Computed values

DFT (r2SCAN) run on Al4PtSc2Sn2 [I4/mmm] finished: mean density of states in a window of roughly ±0.2 eV centred on EF = 0.367 states/eV per atom
DFT (r2SCAN) run on Mg4In3Cd [P4/mmm] finished: mean density of states in a window of roughly ±0.2 eV centred on EF = 0.332 states/eV per atom
hybrid DFT (HSE06) run on AuPRu [F-43m] finished: mean density of states in a window of roughly ±0.2 eV centred on EF = 0.387 states/eV per atom, average vF = 5.877 10⁵ m/s
r²SCAN+D3(BJ) run on Ti3Br2Cl4 [P3m1] finished: me* = 1.41 m_0
LDA+U run on potassium hexafluorouranate(IV) (K2UF6) [P-62m] finished: net magnetization = 0.2 μ_B/atom
PET-OMat-S (machine-learned potential) run on CoRuSi4 [R-3m] finished: minimum optical phonon frequency ω_min at the Γ point (imaginary modes negative) = 71.91 cm-1
r²SCAN+D3(BJ) run on C2H8CdI2N4Se2 [P21/c], on the lattice of C2H8CdI2N4S2 finished: reciprocal of the direction-averaged inverse hole effective mass = 3.116 m_0
DFT (LDA) run on Bi2Ca5O2 [P4/mmm] finished: calculated lowest direct bandgap = 0.581 eV
DFT-PBEsol run on PbRh2Sn3 [Fmm2] finished: incompressibility = 118 GPa
DFT-PBEsol run on FeTa2Zn [P4/mmm] finished: mean density of states in a window of roughly ±0.2 eV centred on EF = 0.801 states/eV per atom, average vF = 3.117 10⁵ m/s, Hill-averaged shear modulus GH = 83.16 GPa, modulus of elasticity (Hill average) = 219.1 GPa, elastic stiffness coefficient c11 = 332.9 GPa, elastic stiffness coefficient c12 = 140.1 GPa
MACE-MPA-0 (machine-learned potential) run on Mg2NiAg [Fm-3m] (remark: without LO-TO splitting) finished: highest optical phonon frequency at Γ = 250 cm-1
DFT-PBEsol run on LaNa2SbSe4 [P2/m] finished: reciprocal of the direction-averaged inverse hole effective mass = 0.404 m_0, Hill-averaged shear modulus GH = 21.45 GPa, modulus of elasticity (Hill average) = 54.06 GPa, Hill-averaged Poisson ratio = 0.260, longitudinal wave speed cL in a polycrystal = 3.687 km s⁻¹